First-principles data

[PBEsol ΔSCF on r2SCAN+rVV10 geometries] α-cristobalite SiO₂(101) surface with 4.9 single silanol groups per nm², C atom (in C12H14Hf; bonded to 3 H and C; one of 2 alike) of the adsorbed product of the step O-Hf(MeCp)2(OMe)* + H → O-Hf(MeCp)2* + MeOH (earlier: Hf(MeCp)2Me(OMe) binds at O-H and loses Me as CH4), areal coverage of 0.61 per square nanometer (remark: not checked against measurements; the product may have lower forms): core-level C 1s binding-energy shift (relative to C bonded to 3 H and C in gaseous Hf(MeCp)2Me(OMe)) = -0.29 eV